- Co₄Fe₄Pd₃PtNi₄ (space group C2/m, no. 12): EAM (force field) V/N 12 Å³/atom
- Cs2LiAgBr4 (space group P4mm): GGA-PBEsol V/N 33 Å³/atom